Calculated properties

1. ordered InSe₀.₇₅S₀.₂₅ (C2/m, monoclinic), 2D sheet, 2 ML: PBEsol+D3 valence band maximum below the vacuum level 5.7 eV
2. dhcp Al (P63/mmc), neutral Al interstitial, 48-atom cell, from the pure elements: r²SCAN+rVV10 (remark: doubtful: it includes the strain energy of another functional's geometry) energy of formation 2.7 eV